| Crystal | Space group | System | Theory | Remark | Result |
|---|---|---|---|---|---|
| HfZrO4 | P-1 | Ca on Zr's site, an ordered alloy | r²SCAN with HSE06 band edges + a polaron self-interaction correction | a charge may not be stable; the host's gap may be too narrow; the carriers probably lie mostly on the host's atoms | acceptor ionization energy (0/-1) 1.03 eV; (0/-1) thermodynamic transition level below the conduction band edge 4.35 eV; (-1/-2) thermodynamic transition level above the valence band edge 1.18 eV; (-1/-2) thermodynamic transition level below the conduction band edge 4.20 eV |
| 4H-SiC | P63mc | B on Si's site next to vanadium (V, which isn't a vacancy) on Si's site, in its lowest form at each charge | HSE06 | not checked against measurements | acceptor ionization energy (0/-1) 1.52 eV; pressure dependence of the (0/-1) level above EV, d(ET − EV)/dP 13 meV/GPa; pressure coefficient of the (0/-1) transition level relative to the conduction band, as depth below the CBM -11 meV/GPa |
| diamond cubic Si | - | complex of a substitutional N atom and a substitutional Sn atom, net spin 1 μB at charge 0 and 0 μB at charge -1 | HSE06 | - | acceptor ionization energy (0/-1) 0.97 eV; (0/-1) thermodynamic transition level below the conduction band edge 0.17 eV |
| monoclinic HfO2 | - | complex of Hf-site Sr and an O vacancy, on the O site with 3 Hf neighbours at a mean 2.08 Å, net spin 0 μB at charge +2 and 1 μB at charge +1, in a metastable form at charge +2 | r²SCAN | may be a broken-symmetry spin state; one charge is never the lowest (negative U); one charge would lose its carrier to a band; the host itself traps this carrier about as well; this method missed its lab check | (+2/+1) thermodynamic transition level above the valence band edge -0.18 eV; (+2/+1) thermodynamic transition level below the conduction band edge 4.76 eV |
| luzonite Ga0.75Al0.25As | - | Al-site Nb, an ordered alloy | G0W0 from r²SCAN + r²SCAN relaxation energies | less sure for a partly filled d or f shell; a charge may not be stable; not converged with the cell's size; not checked against measurements | (+2/+1) thermodynamic transition level above the valence band edge 0.25 eV |
| β-Ga2O3 | C2/m | Ge on Ga's site next to Zn on Ga's site, in its lowest form at each charge | r²SCAN | not checked against measurements | (+1/0) thermodynamic transition level above the valence band edge 0.09 eV; pressure dependence of the (+1/0) level above EV, d(ET − EV)/dP -4 meV/GPa; pressure coefficient of the (+1/0) transition level relative to the conduction band, as depth below the CBM 49 meV/GPa |
| hexagonal La2O3 | No. 164 | Pd at an interstitial site | DD-RSH-CAM | a lower state may be missing; less sure for a partly filled d or f shell; r2SCAN misplaces the host's 4f levels; the host's gap may be too wide; this method missed its lab check | (0/-2) thermodynamic transition level above the valence band edge 4.85 eV; (0/-2) thermodynamic transition level below the conduction band edge 1.38 eV |
| ZrSiO4 | I41/amd | F on O's site next to Y on Zr's site, in its lowest form at each charge | DD-r²SCAN | not checked against measurements | (+1/0) thermodynamic transition level above the valence band edge 0.61 eV; pressure dependence of the (+1/0) level above EV, d(ET − EV)/dP -12 meV/GPa; pressure coefficient of the (+1/0) transition level relative to the conduction band, as depth below the CBM 38 meV/GPa |